Computed values

According to PBEsol + spin-orbit coupling, LaHf₂Ir₂ [No. 139] has a plasma energy ħω_p of 3.4 eV, an RMS Fermi speed of 0.33 ×10⁶ m/s, a density of states at the Fermi level for both spins of 0.91 per eV per atom, an electron–phonon coupling constant λ of 0.50, a λ_tr of 0.49 and a λ_tr-weighted median phonon energy of 9.6 meV.
According to DFT-r2SCAN, Cu₃NbTeSe₃ [No. 160] (remark: signs depend on the cell's orientation) has a 33 component of the linear electro-optic tensor r of -1.40 pm/V, a 13 component of the linear electro-optic tensor r of 0.92 pm/V, a 51 component of the linear electro-optic tensor r of 0.67 pm/V and a 22 component of the linear electro-optic tensor r of 0.32 pm/V.
At the r2SCAN + spin-orbit coupling level, MgHfPt₂Sb₂ [No. 122] (remark: The undoped crystal's own electrons and holes change the coefficient by 10 μV/K or more up to 10¹⁹ per cm³ at 300 K, up to 10¹⁹ at 600 K and up to 10²⁰ at 900 K, and the second set's often at heavier doping and lower temperature too. Those values hang on the gap, and on giving electrons and holes the same relaxation time. HSE06 gives these bands a gap of 0.07 eV) shows a Seebeck coefficient along a at zero doping and T = 300 K of 11 μV K⁻¹, a Seebeck coefficient along a at zero doping and T = 600 K of 29 μV K⁻¹, a Seebeck coefficient along a at zero doping and T = 900 K of 42 μV K⁻¹, an intrinsic S_cc(300 K) of -58 μV K⁻¹, an intrinsic S_cc(600 K) of -22 μV K⁻¹ and an intrinsic S_cc(900 K) of 12 μV K⁻¹.
At the r2SCAN+rVV10 level, Ge8Te7Se [R3m] shows a Ge c-axis RMS displacement at 298 K of 0.118 Å, an rms vibrational amplitude of germanium in a direction perpendicular to c at 298 K of 0.118 Å, a Te c-axis RMS displacement at 298 K of 0.110 Å, an rms vibrational amplitude of tellurium in a direction perpendicular to c at 298 K of 0.100 Å, a Se c-axis RMS displacement at 298 K of 0.125 Å and an rms vibrational amplitude of selenium in a direction perpendicular to c at 298 K of 0.111 Å.
According to DFT-r2SCAN, TiV3N4 [Pm-3m] has a pressure coefficient of the highest-frequency mode of 3.1 cm-1/GPa, a Grueneisen coefficient of the highest-lying vibrational mode of 1.51, a smallest Gruneisen parameter of phonon modes at 50 cm-1 and above of 0.16 and an elastic bulk modulus of 280 GPa.
According to r2SCAN + spin-orbit coupling, electrons in YSc2In3Se6 [C2/m] (remark: The undoped crystal's own electrons and holes change the coefficient by 10 μV/K or more up to 10¹⁹ per cm³ at 600 K and up to 10²⁰ at 900 K, and the second set's often at heavier doping and lower temperature too. Those values, of which some even have their sign reversed, hang on the gap, and on giving electrons and holes the same relaxation time. r2SCAN usually makes a gap too narrow) has a S (300 K, doping 1e+18 cm⁻³) of -645 μV K⁻¹, a S (300 K, doping 1e+19 cm⁻³) of -448 μV K⁻¹, a S (300 K, doping 1e+20 cm⁻³) of -257 μV K⁻¹ and a S (300 K, doping 1e+21 cm⁻³) of -89 μV K⁻¹.
At the r2SCAN+rVV10 level, YCuMnTe₃ [No. 63] (at 300 kelvin) shows a lattice contribution to the thermal conductivity along a within one grain of size 100 nm of 2.2 W/(m·K), a κ_L along b in a single 100 nm grain of 0.31 W/(m·K) and a grain-interior phonon thermal conductivity parallel to c at 100 nm grain size of 1.2 W/(m·K).
According to DFT-r2SCAN, Mg₃ZnO₄ [No. 123] has a linear thermal expansion coefficient α_a at 300 K of 11.3 ppm/°C, a thermal expansion coefficient along the b axis at 300 K of 11.3 ppm/°C and a coefficient of thermal expansion (CTE) in the c direction at 300 K of 11.2 ppm/°C.
According to r2SCAN+U, Cu2NiO3 [Pmmn] has a per-axis rms displacement of Cu atoms from equilibrium at 298 K of 0.077 Å, a per-axis rms displacement of Ni atoms from equilibrium at 298 K of 0.070 Å and a per-axis rms displacement of O atoms from equilibrium at 298 K of 0.079 Å.
According to DFT-r2SCAN, Sr₃ZnON₂ [No. 123] has a lattice vibrational free energy at 50 K of 44 meV/atom, a lattice vibrational free energy at 100 K of 41 meV/atom, a lattice vibrational free energy at 200 K of 26 meV/atom, a lattice vibrational free energy at 298 K of 2 meV/atom, a lattice vibrational free energy at 600 K of -114 meV/atom and a lattice vibrational free energy at 1000 K of -326 meV/atom.
According to r2SCAN+U, CaVO₃ [No. 15] (remark: has imaginary modes) has a phonon ω_min (imaginary modes negative) of -71 1/cm.
According to DFT-HSE06, KYTe2 [R-3m] has an ε_inf of 5.71, a refr. index of 2.39, a refractive index anisotropy (Δn) of 0.344, an electronic zero-frequency reflectivity R(0) of 0.168 and an α_e of 20.4 Å³ per formula unit.
According to DFT-r2SCAN, Ni 2p core electrons in Ni₄SnAs₃ [No. 44] (reference: NiAl, in space group 221) has a Fermi-level-referenced binding energy (BE) of 852.76 eV, a XPS chemical shift of -0.04 eV, an initial-state CLS of 0.09 eV and a screening correction to the initial-state core-level shift of -0.12 eV.
According to DFT-r2SCAN, Ca3P4 [Fdd2] (at 300 K) has a frequency below which phonons contribute 50% of κ_L of 65 1/cm and a frequency below which phonons contribute 90% of κ_L of 132 1/cm.
According to DFT-r2SCAN, BaBi₂F₈ [No. 12] has a Fröhlich α (electrons) of 5.69, a Fröhlich coupling constant α for holes of 6.49 and an average ħω_LO of 47 meV.
According to DFT-r2SCAN, Ca₂Al₂SiO₇ [No. 4] (at 300 kelvin) has a κ_ph ∥ a of 1.5 W/(m·K), a κ_L along b of 2.3 W/(m·K) and a κ_L,c of 2.1 W/(m·K).
According to DFT-r2SCAN, ZnRuO₄ [No. 13] has a mean Zn on-site force constant of 122 N/m, a mean Ru on-site force constant of 594 N/m and a mean O on-site force constant of 209 N/m.
At the r2SCAN + spin-orbit coupling level, holes in NaBrO3 [P213] (remark: The holes are so heavy that they may hop rather than move in bands, which the calculation assumes) shows a S (900 K, doping 1e+18 cm⁻³) of 839 μV K⁻¹, a S (900 K, doping 1e+19 cm⁻³) of 641 μV K⁻¹, a S (900 K, doping 1e+20 cm⁻³) of 442 μV K⁻¹ and a S (900 K, doping 1e+21 cm⁻³) of 240 μV K⁻¹.
At the DFT-r2SCAN level, the Ba 3d core level of Ba4Sn3O10 [I4/mmm] (reference: barium, in space group 229) shows a BE relative to the VBM of 777.81 eV, a XPS chemical shift of -2.69 eV, an initial-state CLS of -4.55 eV and a screening correction to the initial-state core-level shift of 1.86 eV.
At the DFT-r2SCAN level, Cu₃AsSe₃S [No. 8] shows an rms displacement of Cu along the a axis at 298 K of 0.128 Å, an rms displacement of Cu along the b axis at 298 K of 0.125 Å, a Cu c-axis RMS displacement at 298 K of 0.128 Å, an rms displacement of As along the a axis at 298 K of 0.096 Å, an rms displacement of As along the b axis at 298 K of 0.092 Å and an As c-axis RMS displacement at 298 K of 0.094 Å.
At the r2SCAN+U and HSE06 level, Ni₂Pt₃O₈ [No. 12] shows a frequency of the highest polar LO mode of 698 1/cm.
According to DFT-r2SCAN, HgCd₅O₆ [No. 12] has a centroid of the phonon DOS of 215 1/cm, a T_D derived from the average phonon frequency of 412 K, a maximum phonon gap of 0 1/cm, a vibrational energy at 0 K of 40.0 meV/atom and a heat capacity per unit mass at constant volume and 298 K of 0.313 J g⁻¹ K⁻¹.
According to r2SCAN+rVV10, Ag₃VTe₄ [No. 215] has an E_f of -0.14 eV per atom.
At the r2SCAN and r2SCAN+rVV10 level, BaLaAgSe₃ [No. 63] shows an ε_inf of 6.40, an ε_0 − ε_∞ of 8.13, a refr. index of 2.53, a refractive index anisotropy (Δn) of 0.142, an electronic zero-frequency reflectivity R(0) of 0.188 and an α_e of 26.3 Å³ per formula unit.